First-principles data

4H-SiC in P63mc (started as P63mc) was studied in rev-vdW-DF2, where its energy per atom referenced to the R3m structure equals 0.58 meV atom⁻¹.